First-principles data

| crystal | space group | theory | result |
|---|---|---|---|
| ordered BaGe₀.₅Si₀.₅ | P2₁/m, monoclinic | r²SCAN | number of electrons in occupied 5p states per Ba atom 6.0; centre of gravity of the occupied Ba 5p states with respect to the Fermi energy -14.19 eV; number of electrons in occupied 4s states per Ge atom 1.6; centre of gravity of the occupied Ge 4s states with respect to the Fermi energy -8.33 eV; number of electrons in occupied 4p states per Ge atom 3.6; centre of gravity of the occupied Ge 4p states with respect to the Fermi energy -2.32 eV |
| FrCeZnSe₃ | Cmcm, orthorhombic | r2SCAN+rVV10 | number of electrons in occupied 5d states per Ce atom 1.8; number of electrons in occupied 4f states per Ce atom 1.3; band center ε_4f − E_VBM of occupied Ce states -0.28 eV; number of electrons in occupied 3d states per Zn atom 10; band center ε_3d − E_VBM of occupied Zn states -7.67 eV; number of electrons in occupied 4p states per Se atom 4.9 |
| CsFeMo2O8 | P-3 | r2SCAN+U | number of electrons in occupied 5p states per Cs atom 6.0; band center ε_5p − E_VBM of occupied Cs states -5.53 eV; number of electrons in occupied 3d states per Fe atom 5.5; band center ε_3d − E_VBM of occupied Fe states -5.39 eV; number of electrons in occupied 4d states per Mo atom 3.4; band center ε_4d − E_VBM of occupied Mo states -3.43 eV |
| BaPt₂Al₃ | C2/m, monoclinic | r²SCAN | number of electrons in occupied 5p states per Ba atom 6.0; centre of gravity of the occupied Ba 5p states with respect to the Fermi energy -13.37 eV; number of electrons in occupied 5d states per Pt atom 9.1; centre of gravity of the occupied Pt 5d states with respect to the Fermi energy -3.85 eV; number of electrons in occupied 3p states per Al atom 2.3; centre of gravity of the occupied Al 3p states with respect to the Fermi energy -3.61 eV |
| Mg6Ir5In | Cmmm | r²SCAN | number of electrons in occupied 5d states per Ir atom 8.6; centre of gravity of the occupied Ir 5d states with respect to the Fermi energy -2.05 eV; number of electrons in occupied 5s states per In atom 1.4; centre of gravity of the occupied In 5s states with respect to the Fermi energy -6.55 eV; number of electrons in occupied 5p states per In atom 2.9; centre of gravity of the occupied In 5p states with respect to the Fermi energy -3.37 eV |
| Cs₂ReClF₅ | I4mm, tetragonal | r²SCAN | number of electrons in occupied 2p states per F atom 5.6; band center ε_2p − E_VBM of occupied F states -4.92 eV |
| HfZrIrPd | F-43m, cubic | r²SCAN | number of electrons in occupied 5d states per Hf atom 2.9; centre of gravity of the occupied Hf 5d states with respect to the Fermi energy -3.19 eV; number of electrons in occupied 4d states per Zr atom 3.0; centre of gravity of the occupied Zr 4d states with respect to the Fermi energy -3.07 eV; number of electrons in occupied 5d states per Ir atom 7.9; centre of gravity of the occupied Ir 5d states with respect to the Fermi energy -3.57 eV |
| Ca3BiO3Cl3 | Pnma | r²SCAN | number of electrons in occupied 3p states per Cl atom 5.7; band center ε_3p − E_VBM of occupied Cl states -1.88 eV |
| CoVS2 | Pnma | r²SCAN | number of electrons in occupied 3d states per Co atom 7.7; centre of gravity of the occupied Co 3d states with respect to the Fermi energy -2.33 eV; number of electrons in occupied 3d states per V atom 3.8; centre of gravity of the occupied V 3d states with respect to the Fermi energy -2.23 eV; number of electrons in occupied 3p states per S atom 4.6; centre of gravity of the occupied S 3p states with respect to the Fermi energy -4.59 eV |
| Ag₆Ga₂Sn | C2/c, monoclinic | r²SCAN | number of electrons in occupied 5s states per Sn atom 1.5; centre of gravity of the occupied Sn 5s states with respect to the Fermi energy -7.33 eV; number of electrons in occupied 5p states per Sn atom 2.7; centre of gravity of the occupied Sn 5p states with respect to the Fermi energy -3.42 eV |
| CuMgGeO₄ | Imma, orthorhombic | r2SCAN+U | number of electrons in occupied 2p states per O atom 5.2; band center ε_2p − E_VBM of occupied O states -3.48 eV |
| Cu₆GaGe | Pmm2, orthorhombic | r²SCAN | number of electrons in occupied 4s states per Ge atom 1.6; centre of gravity of the occupied Ge 4s states with respect to the Fermi energy -9.19 eV; number of electrons in occupied 4p states per Ge atom 3.4; centre of gravity of the occupied Ge 4p states with respect to the Fermi energy -4.35 eV |
| Ta₂TeO₈ | C2/m, monoclinic | r²SCAN | number of electrons in occupied 2p states per O atom 4.9; band center ε_2p − E_VBM of occupied O states -2.11 eV |
| Sr₃SeS₂ | Immm, orthorhombic | r2SCAN+rVV10 | number of electrons in occupied 4p states per Se atom 5.5; band center ε_4p − E_VBM of occupied Se states -1.06 eV; number of electrons in occupied 3p states per S atom 5.5; band center ε_3p − E_VBM of occupied S states -1.24 eV |
| Bi₄Ru₆O₁₉ | P1, triclinic | r²SCAN | number of electrons in occupied 6s states per Bi atom 1.8; band center ε_6s − E_VBM of occupied Bi states -9.74 eV; number of electrons in occupied 6p states per Bi atom 1.2; band center ε_6p − E_VBM of occupied Bi states -4.68 eV; number of electrons in occupied 4d states per Ru atom 5.8; band center ε_4d − E_VBM of occupied Ru states -4.16 eV |
| YAg2SnSe4 | P2/m | r²SCAN | number of electrons in occupied 4d states per Ag atom 9.9; centre of gravity of the occupied Ag 4d states with respect to the Fermi energy -3.72 eV; number of electrons in occupied 4d states per Y atom 1.8; number of electrons in occupied 5s states per Sn atom 1.7; centre of gravity of the occupied Sn 5s states with respect to the Fermi energy -6.41 eV; number of electrons in occupied 5p states per Sn atom 1.8 |
| Ge3As2Se6 | R-3m | r2SCAN+rVV10 | number of electrons in occupied 4s states per Ge atom 1.9; band center ε_4s − E_VBM of occupied Ge states -7.20 eV; number of electrons in occupied 4p states per Ge atom 2.0; number of electrons in occupied 4s states per As atom 1.9; band center ε_4s − E_VBM of occupied As states -10.83 eV; number of electrons in occupied 4p states per As atom 2.7 |
| La₅AgGa₄ | P4/mmm, tetragonal | r²SCAN | number of electrons in occupied 4s states per Ga atom 1.2; centre of gravity of the occupied Ga 4s states with respect to the Fermi energy -5.88 eV; number of electrons in occupied 4p states per Ga atom 1.9; centre of gravity of the occupied Ga 4p states with respect to the Fermi energy -1.42 eV |
| C₁₅H₁₃NO₃ | P-1, triclinic | r2SCAN+rVV10 | number of electrons in occupied 2p states per N atom 1.8; band center ε_2p − E_VBM of occupied N states -8.31 eV |
| TlNpO(PO₄) | C2/c, monoclinic | r2SCAN+U | number of electrons in occupied 6s states per Tl atom 1.8; band center ε_6s − E_VBM of occupied Tl states -3.41 eV; number of electrons in occupied 6p states per Tl atom 0.5; band center ε_6p − E_VBM of occupied Tl states -3.84 eV; number of electrons in occupied 6d states per Np atom 1.4; band center ε_6d − E_VBM of occupied Np states -4.68 eV |
| TaSbSe₄ | C2/m, monoclinic | r2SCAN+rVV10 | number of electrons in occupied 5d states per Ta atom 3.6; number of electrons in occupied 5s states per Sb atom 1.8; centre of gravity of the occupied Sb 5s states with respect to the Fermi energy -8.89 eV; number of electrons in occupied 5p states per Sb atom 2.4; number of electrons in occupied 4p states per Se atom 4.4; centre of gravity of the occupied Se 4p states with respect to the Fermi energy -3.19 eV |
| Zr₂NbRu | P4/mmm, tetragonal | r²SCAN | number of electrons in occupied 4d states per Zr atom 3.0; centre of gravity of the occupied Zr 4d states with respect to the Fermi energy -2.06 eV; number of electrons in occupied 4d states per Nb atom 4.3; centre of gravity of the occupied Nb 4d states with respect to the Fermi energy -1.47 eV; number of electrons in occupied 4d states per Ru atom 7.4; centre of gravity of the occupied Ru 4d states with respect to the Fermi energy -2.52 eV |
| SrThBr₆ | Pmma, orthorhombic | r2SCAN+rVV10 | number of electrons in occupied 6d states per Th atom 2.1; number of electrons in occupied 5f states per Th atom 0.6; band center ε_5f − E_VBM of occupied Th states -1.79 eV; number of electrons in occupied 4p states per Br atom 5.4; band center ε_4p − E_VBM of occupied Br states -1.83 eV |
| VSe₂ | P6₃/mmc, hexagonal | r2SCAN+rVV10 | number of electrons in occupied 3d states per V atom 3.8; centre of gravity of the occupied V 3d states with respect to the Fermi energy -2.51 eV; number of electrons in occupied 4p states per Se atom 4.4; centre of gravity of the occupied Se 4p states with respect to the Fermi energy -3.33 eV |
| Ba₂AgSb | Fm-3m, cubic | r2SCAN+rVV10 | number of electrons in occupied 5p states per Sb atom 4.8; band center ε_5p − E_VBM of occupied Sb states -1.69 eV |
| Ac₄NiAl₃O₁₂ | I4/mmm, tetragonal | r2SCAN+U | number of electrons in occupied 5f states per Ac atom 0.4; band center ε_5f − E_VBM of occupied Ac states -2.48 eV; number of electrons in occupied 2p states per O atom 4.9; band center ε_2p − E_VBM of occupied O states -2.37 eV |
| LaMgPt₂P₂ | P-3m1, trigonal | r²SCAN | number of electrons in occupied 5d states per La atom 2.1; centre of gravity of the occupied La 5d states with respect to the Fermi energy -3.26 eV; number of electrons in occupied 4f states per La atom 0.2; centre of gravity of the occupied La 4f states with respect to the Fermi energy -2.04 eV; number of electrons in occupied 5d states per Pt atom 9.1; centre of gravity of the occupied Pt 5d states with respect to the Fermi energy -3.78 eV |
| PbMgCdO4 | Imma | r²SCAN | number of electrons in occupied 2p states per O atom 5.1; band center ε_2p − E_VBM of occupied O states -1.66 eV |
| La₃CeCu₂O₈ | P4mm, tetragonal | r2SCAN+U | number of electrons in occupied 5d states per La atom 1.2; centre of gravity of the occupied La 5d states with respect to the Fermi energy -3.80 eV; number of electrons in occupied 4f states per La atom 0.2; centre of gravity of the occupied La 4f states with respect to the Fermi energy -2.78 eV; number of electrons in occupied 5d states per Ce atom 1.4; centre of gravity of the occupied Ce 5d states with respect to the Fermi energy -4.32 eV |
| InGaAl₂Cl₈ | P-3m1, trigonal | r2SCAN+rVV10 | number of electrons in occupied 5s states per In atom 2.0; band center ε_5s − E_VBM of occupied In states -1.39 eV; number of electrons in occupied 5p states per In atom 0.6; number of electrons in occupied 4s states per Ga atom 1.9; band center ε_4s − E_VBM of occupied Ga states -2.60 eV; number of electrons in occupied 4p states per Ga atom 0.7 |
| GeSb₆Te₁₀ | R-3m, rhombohedral | r2SCAN+rVV10 | number of electrons in occupied 5s states per Te atom 1.9; band center ε_5s − E_VBM of occupied Te states -11.45 eV; number of electrons in occupied 5p states per Te atom 4.2; band center ε_5p − E_VBM of occupied Te states -2.96 eV |
| Sc₂FeGa₈ | P4/mmm, tetragonal | r²SCAN | number of electrons in occupied 4p states per Ga atom 2.1; centre of gravity of the occupied Ga 4p states with respect to the Fermi energy -3.93 eV |